Relaxed structures from a DFT study of interstitial Pd at the 30° Shockley partial in Si (Fd-3m)

They can include metastable forms and reference structures, such as a clean host or a free molecule. Learned potentials proposed many of the starting structures, and made any amorphous part.

The defect in the perfect supercell (PdSi576, charge +2), relaxed in r2SCAN:
577
Lattice="20.0042 -18.8602 0 20.0042 18.8602 0 0 0 15.3993" pbc="T T T"
Si 24.438 -10.215 0.001
Si 26.655 -9.427 0.007
Si 28.885 -6.268 0.012
Si 28.89 -3.911 0.002
Si 31.117 -3.141 -0.001
Si 6.662 -0.011 -0.001
Si 13.337 -0.012 0.001
Si 6.66 2.346 -0.001
Si 13.338 2.347 -0.001
Si 8.881 3.12 0.003
Si 8.891 5.475 0.034
Si 11.112 8.674 0.028
Si 13.335 9.428 0
Si 13.34 11.79 0
Si 11.14 6.216 0.113
Si 18.892 -15.719 1.923
Si 18.893 -13.36 1.921
Si 25.551 -13.364 1.927
Si 14.446 -12.576 1.922
Si 21.115 -12.576 1.922
Si 14.446 -10.217 1.921
Si 21.109 -10.217 1.923
Si 27.771 -10.219 1.925
Si 16.668 -9.433 1.922
Si 23.329 -9.431 1.926
Si 29.988 -9.432 1.938
Si 10.001 -7.075 1.922
Si 16.669 -7.074 1.921
Si 23.335 -7.072 1.922
Si 30.003 -7.069 1.925
Si 12.223 -6.292 1.923
Si 18.891 -6.289 1.923
Si 25.556 -6.285 1.925
Si 32.227 -6.289 1.924
Si 5.555 -3.932 1.922
Si 12.224 -3.932 1.922
Si 18.892 -3.931 1.921
Si 25.557 -3.926 1.923
Si 32.228 -3.928 1.922
Si 14.447 -3.152 1.923
Si 7.778 -3.149 1.923
Si 21.113 -3.145 1.923
Si 27.777 -3.135 1.928
Si 34.451 -3.145 1.923
Si 1.11 -0.788 1.922
Si 7.778 -0.79 1.923
Si 14.45 -0.793 1.923
Si 21.115 -0.787 1.921
Si 27.78 -0.778 1.923
Si 34.451 -0.785 1.922
Si 3.332 -0.005 1.924
Si 10.002 -0.009 1.926
Si 16.67 -0.005 1.923
Si 23.336 -0.001 1.923
Si 30.004 0 1.923
Si 36.674 -0.002 1.923
Si 3.331 2.354 1.923
Si 10.003 2.35 1.927
Si 16.671 2.355 1.921
Si 23.337 2.358 1.921
Si 30.005 2.36 1.922
Si 36.674 2.358 1.922
Si 5.552 3.137 1.925
Si 12.232 3.118 1.933
Si 18.893 3.141 1.923
Si 25.559 3.143 1.922
Si 32.227 3.142 1.923
Si 18.897 5.5 1.922
Si 25.561 5.501 1.921
Si 32.228 5.501 1.921
Si 7.765 6.282 1.936
Si 14.479 6.288 1.932
Si 21.117 6.285 1.923
Si 27.783 6.284 1.922
Si 14.452 8.648 1.923
Si 21.115 8.644 1.921
Si 27.783 8.643 1.921
Si 16.674 9.429 1.924
Si 23.337 9.428 1.922
Si 30.005 9.426 1.922
Si 16.672 11.789 1.922
Si 23.337 11.787 1.921
Si 18.894 12.572 1.923
Si 25.559 12.569 1.923
Si 18.893 14.931 1.922
Si 21.115 15.714 1.923
Si 12.278 5.475 1.988
Si 20.002 -16.504 3.847
Si 22.224 -15.72 3.849
Si 15.558 -13.36 3.846
Si 22.221 -13.362 3.849
Si 17.779 -12.576 3.847
Si 11.112 -10.217 3.846
Si 17.778 -10.217 3.847
Si 24.443 -10.217 3.848
Si 13.334 -9.434 3.847
Si 19.999 -9.432 3.848
Si 13.335 -7.075 3.846
Si 20.002 -7.073 3.847
Si 26.669 -7.072 3.847
Si 8.889 -6.292 3.847
Si 15.558 -6.293 3.847
Si 22.223 -6.288 3.848
Si 28.89 -6.284 3.849
Si 8.89 -3.933 3.847
Si 15.56 -3.934 3.847
Si 22.224 -3.929 3.847
Si 28.892 -3.924 3.847
Si 35.563 -3.929 3.847
Si 11.112 -3.151 3.849
Si 4.444 -3.147 3.848
Si 17.78 -3.147 3.847
Si 24.445 -3.143 3.849
Si 31.115 -3.144 3.848
Si 4.444 -0.789 3.847
Si 11.115 -0.792 3.849
Si 17.783 -0.788 3.846
Si 24.447 -0.784 3.847
Si 31.117 -0.784 3.847
Si 37.785 -0.786 3.847
Si 6.666 -0.005 3.849
Si 20.004 -0.003 3.847
Si 26.668 0.003 3.849
Si 33.339 -0.002 3.848
Si 6.666 2.354 3.848
Si 20.005 2.356 3.846
Si 26.67 2.361 3.847
Si 33.339 2.358 3.846
Si 8.889 3.136 3.85
Si 15.562 3.137 3.85
Si 22.226 3.142 3.847
Si 28.893 3.142 3.848
Si 35.561 3.141 3.848
Si 8.89 5.496 3.85
Si 22.23 5.501 3.845
Si 28.894 5.501 3.846
Si 24.451 6.286 3.846
Si 31.116 6.284 3.847
Si 17.785 8.644 3.847
Si 24.449 8.644 3.845
Si 13.335 9.428 3.848
Si 20.006 9.429 3.848
Si 26.671 9.427 3.847
Si 13.336 11.788 3.847
Si 20.005 11.787 3.847
Si 26.672 11.786 3.846
Si 15.559 12.572 3.848
Si 22.227 12.571 3.848
Si 22.226 14.93 3.847
Si 17.78 15.715 3.848
Si 20.003 18.857 3.848
Si 24.441 -12.577 3.852
Si 26.664 -9.432 3.851
Si 13.339 -0.015 3.851
Si 13.344 2.343 3.855
Si 15.577 5.498 3.856
Si 11.112 6.285 3.862
Si 17.794 6.285 3.852
Si 11.112 8.646 3.85
Si 18.89 -15.719 5.773
Si 18.888 -13.361 5.772
Si 25.559 -13.362 5.772
Si 14.446 -12.576 5.772
Si 21.109 -12.576 5.773
Si 14.445 -10.217 5.771
Si 21.11 -10.217 5.771
Si 27.782 -10.217 5.772
Si 16.667 -9.434 5.772
Si 23.331 -9.432 5.773
Si 10.001 -7.075 5.771
Si 16.669 -7.075 5.772
Si 23.335 -7.073 5.771
Si 30.004 -7.07 5.77
Si 12.223 -6.293 5.772
Si 18.891 -6.289 5.773
Si 25.557 -6.287 5.773
Si 32.227 -6.288 5.772
Si 5.556 -3.932 5.772
Si 12.225 -3.934 5.772
Si 18.892 -3.93 5.772
Si 25.558 -3.928 5.771
Si 32.228 -3.928 5.771
Si 14.448 -3.155 5.773
Si 7.778 -3.149 5.773
Si 21.113 -3.145 5.772
Si 27.779 -3.141 5.772
Si 34.45 -3.145 5.772
Si 1.11 -0.787 5.772
Si 7.779 -0.79 5.772
Si 14.453 -0.797 5.772
Si 21.114 -0.786 5.772
Si 27.781 -0.782 5.771
Si 34.451 -0.785 5.771
Si 3.333 -0.004 5.773
Si 10.001 -0.007 5.773
Si 16.672 -0.006 5.773
Si 23.335 0 5.772
Si 30.004 -0.001 5.772
Si 36.673 -0.002 5.773
Si 3.332 2.355 5.772
Si 10.002 2.352 5.772
Si 16.675 2.353 5.772
Si 23.337 2.358 5.771
Si 30.005 2.359 5.771
Si 36.673 2.357 5.772
Si 5.554 3.139 5.773
Si 12.225 3.134 5.774
Si 18.896 3.14 5.773
Si 25.558 3.144 5.772
Si 32.227 3.141 5.772
Si 12.231 5.495 5.77
Si 18.906 5.499 5.771
Si 25.561 5.503 5.771
Si 32.228 5.501 5.771
Si 7.778 6.283 5.773
Si 14.452 6.285 5.773
Si 21.124 6.286 5.772
Si 27.783 6.285 5.772
Si 14.448 8.645 5.771
Si 21.118 8.644 5.771
Si 27.783 8.643 5.771
Si 9.999 9.43 5.773
Si 16.671 9.428 5.772
Si 23.339 9.429 5.772
Si 30.004 9.426 5.772
Si 16.671 11.788 5.771
Si 23.339 11.787 5.771
Si 18.893 12.572 5.772
Si 25.56 12.57 5.772
Si 18.893 14.931 5.771
Si 21.115 15.714 5.773
Si 20.002 -16.504 7.696
Si 22.224 -15.72 7.697
Si 15.558 -13.36 7.697
Si 22.222 -13.361 7.695
Si 17.779 -12.576 7.699
Si 24.442 -12.577 7.695
Si 11.112 -10.217 7.696
Si 17.778 -10.217 7.696
Si 24.444 -10.217 7.695
Si 13.334 -9.434 7.697
Si 19.999 -9.432 7.697
Si 26.665 -9.432 7.695
Si 13.335 -7.075 7.697
Si 20.002 -7.073 7.696
Si 26.67 -7.072 7.696
Si 8.889 -6.292 7.697
Si 15.558 -6.293 7.698
Si 22.224 -6.288 7.697
Si 28.891 -6.284 7.694
Si 8.89 -3.933 7.696
Si 15.56 -3.934 7.697
Si 22.224 -3.929 7.696
Si 28.892 -3.924 7.694
Si 35.563 -3.929 7.696
Si 11.112 -3.151 7.697
Si 4.444 -3.147 7.697
Si 17.78 -3.147 7.698
Si 24.445 -3.143 7.696
Si 31.115 -3.144 7.696
Si 4.444 -0.788 7.696
Si 11.114 -0.792 7.695
Si 17.783 -0.788 7.697
Si 24.447 -0.784 7.696
Si 31.117 -0.784 7.696
Si 37.785 -0.786 7.696
Si 6.667 -0.005 7.697
Si 13.338 -0.015 7.695
Si 20.004 -0.002 7.698
Si 26.668 0.003 7.695
Si 33.339 -0.001 7.697
Si 13.344 2.343 7.689
Si 6.666 2.354 7.696
Si 20.005 2.356 7.697
Si 26.67 2.361 7.695
Si 33.339 2.358 7.696
Si 8.889 3.137 7.696
Si 15.562 3.138 7.697
Si 22.226 3.142 7.698
Si 28.893 3.142 7.697
Si 35.561 3.141 7.698
Si 8.89 5.496 7.694
Si 15.577 5.498 7.687
Si 22.23 5.5 7.697
Si 28.895 5.501 7.696
Si 11.111 6.286 7.679
Si 17.794 6.285 7.693
Si 24.451 6.286 7.698
Si 31.116 6.284 7.697
Si 11.112 8.647 7.694
Si 17.785 8.644 7.695
Si 24.449 8.644 7.697
Si 13.335 9.429 7.697
Si 20.006 9.429 7.697
Si 26.671 9.427 7.697
Si 13.336 11.789 7.695
Si 20.006 11.788 7.696
Si 26.672 11.786 7.696
Si 15.559 12.572 7.697
Si 22.227 12.571 7.697
Si 22.227 14.93 7.696
Si 17.781 15.715 7.697
Si 20.003 18.857 7.697
Si 12.279 5.474 9.547
Si 18.892 -15.719 9.623
Si 18.893 -13.36 9.622
Si 25.552 -13.363 9.617
Si 14.446 -12.576 9.623
Si 21.115 -12.576 9.623
Si 14.446 -10.216 9.621
Si 21.11 -10.217 9.62
Si 27.772 -10.219 9.619
Si 16.668 -9.433 9.623
Si 23.331 -9.431 9.62
Si 29.989 -9.431 9.612
Si 10.001 -7.074 9.621
Si 16.67 -7.074 9.622
Si 23.335 -7.072 9.62
Si 30.003 -7.068 9.616
Si 12.223 -6.292 9.622
Si 18.891 -6.289 9.622
Si 25.557 -6.285 9.62
Si 32.227 -6.288 9.621
Si 5.555 -3.932 9.621
Si 12.224 -3.932 9.621
Si 18.892 -3.931 9.622
Si 25.557 -3.925 9.62
Si 32.228 -3.927 9.62
Si 14.447 -3.151 9.623
Si 7.778 -3.149 9.622
Si 21.114 -3.145 9.622
Si 27.777 -3.134 9.615
Si 34.451 -3.144 9.622
Si 1.11 -0.787 9.621
Si 7.779 -0.79 9.621
Si 14.45 -0.792 9.621
Si 21.115 -0.787 9.622
Si 27.78 -0.777 9.618
Si 34.451 -0.784 9.621
Si 3.332 -0.004 9.622
Si 10.002 -0.009 9.621
Si 16.67 -0.004 9.623
Si 23.336 -0.001 9.622
Si 30.004 0.001 9.621
Si 36.674 -0.002 9.622
Si 3.331 2.354 9.621
Si 10.002 2.35 9.618
Si 16.672 2.355 9.622
Si 23.338 2.358 9.621
Si 30.005 2.36 9.621
Si 36.674 2.358 9.621
Si 5.552 3.138 9.621
Si 12.231 3.118 9.614
Si 18.893 3.141 9.623
Si 25.559 3.143 9.622
Si 32.227 3.142 9.622
Si 18.897 5.5 9.621
Si 25.562 5.501 9.621
Si 32.228 5.502 9.621
Si 7.766 6.282 9.612
Si 14.479 6.289 9.614
Si 21.117 6.285 9.623
Si 27.783 6.284 9.622
Si 14.453 8.649 9.619
Si 21.115 8.644 9.622
Si 27.783 8.643 9.621
Si 16.674 9.43 9.621
Si 23.337 9.428 9.622
Si 30.005 9.426 9.622
Si 16.673 11.789 9.62
Si 23.338 11.787 9.621
Si 18.895 12.573 9.622
Si 25.56 12.57 9.622
Si 18.893 14.931 9.621
Si 21.115 15.714 9.622
Si 11.146 6.211 11.43
Si 20.004 -16.503 11.546
Si 22.226 -15.719 11.547
Si 15.559 -13.359 11.546
Si 22.228 -13.36 11.548
Si 17.781 -12.576 11.547
Si 24.452 -12.574 11.547
Si 11.112 -10.216 11.546
Si 17.78 -10.217 11.546
Si 24.44 -10.215 11.543
Si 13.334 -9.433 11.547
Si 20.001 -9.432 11.547
Si 26.657 -9.426 11.539
Si 13.335 -7.074 11.546
Si 20.003 -7.073 11.546
Si 26.667 -7.066 11.545
Si 8.889 -6.292 11.547
Si 15.557 -6.291 11.547
Si 22.224 -6.288 11.547
Si 28.884 -6.265 11.53
Si 8.889 -3.932 11.546
Si 15.559 -3.932 11.547
Si 22.225 -3.929 11.546
Si 28.889 -3.909 11.538
Si 35.564 -3.926 11.545
Si 4.442 -3.15 11.547
Si 11.112 -3.15 11.547
Si 17.78 -3.147 11.547
Si 24.446 -3.143 11.547
Si 31.117 -3.14 11.545
Si 4.441 -0.792 11.546
Si 11.113 -0.79 11.546
Si 17.782 -0.788 11.547
Si 24.448 -0.785 11.546
Si 31.117 -0.781 11.545
Si 37.786 -0.785 11.546
Si 0 -0.002 11.547
Si 6.662 -0.011 11.547
Si 13.336 -0.01 11.546
Si 20.003 -0.002 11.547
Si 26.669 0.001 11.546
Si 33.34 0.001 11.546
Si 6.66 2.346 11.545
Si 13.338 2.349 11.547
Si 20.004 2.357 11.547
Si 26.671 2.36 11.546
Si 33.34 2.36 11.546
Si 8.881 3.12 11.544
Si 15.558 3.138 11.549
Si 22.226 3.142 11.547
Si 28.893 3.142 11.547
Si 35.562 3.142 11.547
Si 8.893 5.474 11.511
Si 15.565 5.498 11.549
Si 22.228 5.5 11.546
Si 28.895 5.501 11.546
Si 17.785 6.284 11.547
Si 24.449 6.285 11.547
Si 31.116 6.284 11.547
Si 17.781 8.644 11.547
Si 24.449 8.644 11.546
Si 11.115 8.67 11.515
Si 13.335 9.428 11.545
Si 20.003 9.428 11.548
Si 26.671 9.427 11.547
Si 13.34 11.791 11.542
Si 20.004 11.787 11.546
Si 26.671 11.786 11.546
Si 15.561 12.574 11.546
Si 22.225 12.57 11.547
Si 22.225 14.928 11.546
Si 17.782 15.716 11.547
Si 18.893 -15.718 13.472
Si 18.893 -13.359 13.471
Si 25.569 -13.357 13.471
Si 14.447 -12.576 13.472
Si 21.115 -12.575 13.472
Si 14.446 -10.216 13.471
Si 21.112 -10.216 13.471
Si 27.765 -10.177 13.473
Si 16.668 -9.433 13.472
Si 23.333 -9.431 13.472
Si 29.966 -9.287 13.477
Si 10.001 -7.074 13.471
Si 16.67 -7.074 13.471
Si 23.335 -7.072 13.471
Si 30.013 -6.967 13.467
Si 12.223 -6.291 13.472
Si 18.891 -6.289 13.472
Si 25.556 -6.285 13.472
Si 32.253 -6.267 13.472
Si 5.554 -3.933 13.471
Si 12.224 -3.931 13.471
Si 18.892 -3.93 13.471
Si 25.558 -3.926 13.471
Si 32.236 -3.91 13.47
Si 7.776 -3.151 13.472
Si 14.446 -3.149 13.472
Si 21.113 -3.145 13.472
Si 27.779 -3.14 13.472
Si 34.458 -3.135 13.472
Si 1.111 -0.786 13.471
Si 7.775 -0.793 13.472
Si 14.449 -0.79 13.472
Si 21.115 -0.786 13.471
Si 27.781 -0.781 13.471
Si 34.455 -0.777 13.471
Si 3.334 -0.003 13.473
Si 9.997 -0.012 13.473
Si 16.67 -0.004 13.473
Si 23.336 -0.001 13.472
Si 30.005 -0.001 13.472
Si 36.677 0.002 13.472
Si 9.992 2.347 13.472
Si 3.334 2.358 13.472
Si 16.671 2.355 13.472
Si 23.337 2.358 13.471
Si 30.006 2.359 13.471
Si 36.675 2.36 13.471
Si 5.558 3.141 13.473
Si 12.215 3.114 13.475
Si 18.893 3.141 13.472
Si 25.559 3.143 13.472
Si 32.228 3.141 13.472
Si 12.247 5.461 13.466
Si 18.896 5.5 13.471
Si 25.561 5.501 13.471
Si 32.229 5.501 13.471
Si 7.799 6.29 13.474
Si 14.447 6.28 13.473
Si 21.117 6.285 13.472
Si 27.782 6.284 13.472
Pd 10.396 7.22 13.467
Si 14.44 8.641 13.471
Si 21.115 8.643 13.471
Si 27.783 8.644 13.471
Si 16.664 9.426 13.472
Si 23.337 9.427 13.472
Si 30.005 9.426 13.472
Si 16.669 11.787 13.471
Si 23.337 11.786 13.471
Si 18.892 12.571 13.472
Si 25.559 12.568 13.472
Si 18.892 14.93 13.471
Si 21.115 15.714 13.472
Si 20.004 -16.503 15.396
Si 22.226 -15.72 15.398
Si 15.558 -13.359 15.396
Si 22.228 -13.361 15.395
Si 17.781 -12.576 15.397
Si 24.451 -12.575 15.397
Si 11.112 -10.217 15.395
Si 17.78 -10.217 15.396
Si 13.334 -9.434 15.397
Si 20.001 -9.432 15.397
Si 13.335 -7.074 15.396
Si 20.002 -7.073 15.396
Si 26.667 -7.067 15.397
Si 8.889 -6.292 15.397
Si 15.557 -6.291 15.397
Si 22.224 -6.288 15.397
Si 8.889 -3.932 15.397
Si 15.559 -3.932 15.396
Si 22.225 -3.929 15.396
Si 35.564 -3.926 15.397
Si 4.442 -3.15 15.397
Si 11.111 -3.15 15.398
Si 17.78 -3.147 15.397
Si 24.446 -3.143 15.397
Si 4.441 -0.792 15.397
Si 11.113 -0.79 15.397
Si 17.782 -0.788 15.396
Si 24.447 -0.785 15.396
Si 31.117 -0.781 15.397
Si 37.786 -0.785 15.396
Si 0 -0.002 15.397
Si 20.003 -0.002 15.397
Si 26.669 0.001 15.397
Si 33.34 0 15.398
Si 20.004 2.357 15.396
Si 26.671 2.36 15.396
Si 33.34 2.36 15.396
Si 15.558 3.138 15.397
Si 22.226 3.142 15.397
Si 28.893 3.141 15.397
Si 35.562 3.142 15.397
Si 15.565 5.498 15.394
Si 22.228 5.5 15.396
Si 28.895 5.501 15.395
Si 17.785 6.284 15.397
Si 24.449 6.285 15.397
Si 31.116 6.284 15.397
Si 17.78 8.643 15.395
Si 24.449 8.644 15.396
Si 20.003 9.428 15.396
Si 26.671 9.427 15.397
Si 20.003 11.786 15.396
Si 26.671 11.786 15.396
Si 15.561 12.574 15.398
Si 22.225 12.57 15.397
Si 22.224 14.928 15.396
Si 17.782 15.716 15.397
